r2SCAN predicts that the (110) surface plane of Co$_{2}$CuAl$_{3}$ [P4/mmm] (film thickness 10.0 Å) has an average nearest-neighbor distance of 2.441 Å, a film thickness measured between the outermost atomic centers of 8.119 Å and a minimum interatomic distance of 2.390 Å.